With DFT (LDA), we obtain for Nb2Sn in I4/mmm, tetragonal a computed E_gap of 0.00 eV. With DFT-HSE06, we obtain for BaPd2O4 in P21/m, monoclinic a computed E_gap of 2.24 eV. With DFT-HSE06, we obtain for CuZn2AlTe4 in Fmm2, orthorhombic a computed E_gap of 2.12 eV. With MS-PBEl, we obtain for HfCrNb2C4 in C2/m, monoclinic (ferromagnetic configuration) a computed E_gap of 0.00 eV. With DFT-HSE06, we obtain for Mg5MnPt6 in Immm (remark: not the ground state) a computed E_gap of 0.00 eV. With r2SCAN+D3(BJ), we obtain for ordered TiSe1.5Te0.5 in P-6m2, hexagonal (ε_[0001] = +1.2%, uniaxial) a computed E_gap of 0.00 eV. With r2SCANh, we obtain for C4H16Cl6N2Pt in Immm (at 2 GPa) a computed E_gap of 3.22 eV. With HSE12s, we obtain for CdTe (cadmium telluride) in R-3m, rhombohedral a computed E_gap of 1.39 eV. Experiment gives CdTe (cubic, F-43m) a band gap of 1.44 eV (direct). With DFT-PBEsol, we obtain for Cr2FeGaN in P4/mmm, tetragonal (under biaxial strain of +2.4% in the (001) plane) a computed E_gap of 0.00 eV. With DFT-HSE06, we obtain for a 2D form of ordered W0.5Mo0.5O3 a computed E_gap of 2.45 eV. With SG4, we obtain for C12H4N2O2 in P-1, triclinic a computed E_gap of 0.23 eV. With LAK, we obtain for TiO2 (titanium dioxide) in P63/mmc, hexagonal (at a pressure of 8 GPa) a computed E_gap of 4.24 eV. In the lab, TiO2 (anatase, I41/amd) at ambient pressure shows a band gap of 3.3 eV (298 K, stated as direct).